- clean W(110), full inhibitor layer of (dimethylamino)dimethyl(octyl)silane (bound by SiMe2(nOct)(NMe2) → SiC11H26N* + CH3*), 1.3 molecules per nm² in a 1.48 nm² surface cell: r2SCAN+rVV10 (remark: this form may be reached only by further steps) diameter of the widest opening once the most weakly held molecule is removed 4.1 Å, fraction of the surface covered by the molecules' van der Waals spheres 0.95, diameter of the widest opening 1.2 Å, mean height of the molecules' top atoms above the surface 7.8 Å
- Ti(CH3NCH2) on N/Ti-terminated TiN(100): rev-vdW-DF2 longest C-N bond length within the adsorbate 1.44 Å, Ti-H bond length within the adsorbate 2.13 Å